Calculated properties

* gaseous Co(acac)(CO), name: (acetylacetonato)(carbonyl)cobalt: ωB97M-V//ωB97X-D3(BJ) (remark: not checked against measurements) vertical IP 7.61 eV, adiabatic ionization energy 6.95 eV
* gaseous W(O)Et4, name: tetraethyloxotungsten: B2GP-PLYP-D3(BJ)//ωB97X-D3(BJ) (remark: not checked against measurements) vertical IP 8.38 eV, IE_ad (rearranged cation structure) 7.02 eV, vertical first electron affinity 0.46 eV, EA_ad 1.61 eV, E(neutral) − E(anion) at the anion's equilibrium geometry 1.95 eV
* gaseous VH(vinyl)3, name: hydridotrivinylvanadium: CCSD(T)//ωB97X-D3(BJ) (remark: not checked against measurements) vertical IP 6.87 eV, IE_ad (rearranged cation structure) 4.40 eV, vertical first electron affinity 0.54 eV, AEA with rearrangement upon electron attachment 1.84 eV, vertical detachment energy of the rearranged anion 2.41 eV
* gaseous SbMe2(tBu), name: (tert-butyl)dimethylantimony: ωB97M-V//ωB97X-D3(BJ) (remark: not checked against measurements) vertical IP 8.02 eV, adiabatic ionization energy 7.55 eV